Q: What does r²SCAN+SOC give for hafnium platinum germanide (HfPtGe) (#186)?
A: The DOS near E_F (about ±0.2 eV) is 0.230 states/eV per atom.